tetragonal Be$_2$CuInTe$_4$ (space group I-42m) | DFT (r2SCAN) | orientationally averaged effective hole mass (harmonic average) 0.266 mₑ
CsLiSnBr2Cl4 (space group C2) | DFT-PBEsol (remark: doubtful) | orientationally averaged effective hole mass (harmonic average) 4.073 mₑ
tetragonal YNbO$_4$ (yttrium niobate) (space group I4$_1$/amd) | DFT (r2SCAN) | orientationally averaged effective hole mass (harmonic average) 1.539 mₑ | energy relative to the I41/a phase 117.1 meV/atom
rhombohedral PbB$_2$SnO$_6$ (space group R-3) | r2SCAN+rVV10 | orientationally averaged effective hole mass (harmonic average) 1.875 mₑ
trigonal ScInAlN$_3$ (space group P-3m1) | LDA (VWN) | orientationally averaged effective hole mass (harmonic average) 0.590 mₑ
rhombohedral Pb$_2$CdSnS$_4$ (space group R3m) | BLYP | orientationally averaged effective hole mass (harmonic average) 0.800 mₑ
monoclinic Sr$_3$Ca$_2$ZnN$_3$Cl$_3$ (space group Cm) | DFT (r2SCAN) (remark: doubtful) | orientationally averaged effective hole mass (harmonic average) 1.665 mₑ
tetragonal Fr$_2$NbSeICl$_4$ (space group I4mm) | DFT (r2SCAN) | orientationally averaged effective hole mass (harmonic average) 1.136 mₑ | ω$_{max}$(Γ) of the simulation cell 345.8 cm⁻¹ | formation energy referenced to the I4mm phases of Fr$_2$NbSeCl$_5$ and Fr$_2$NbSeI$_5$ -1.562 meV/atom
CsBeP (space group P-6m2) | DFT-PBEsol (remark: doubtful) | orientationally averaged effective hole mass (harmonic average) 0.456 mₑ
tetragonal AgCaAsS$_4$ (space group I-4) | DFT-PBEsol | orientationally averaged effective hole mass (harmonic average) 1.961 mₑ | elastic stiffness c11 50.40 GPa | elastic stiffness c12 38.10 GPa | elastic stiffness c13 19.98 GPa | elastic stiffness c33 24.14 GPa
CsNaTe (space group P-6m2) | SCAN | orientationally averaged effective hole mass (harmonic average) 0.755 mₑ
Bi4Sb2Se3 (space group P-3m1) | r2SCAN+D3(BJ) | orientationally averaged effective hole mass (harmonic average) 0.164 mₑ